thallium(I) fluoride (TlF), (010) slab, film thickness ~9 Å | DFT (LDA) | IP 5.8 eV